Calculated properties

vdW-DF3-opt2 run on gallium niobate (110) surface (space group No. 109), 9.3 Å thin film finished: electron affinity = 5.53 eV
r²SCAN run on potassium hydrosulfide (11-20) surface (space group No. 160), 9.8 Å thin film finished: electron affinity = 1.34 eV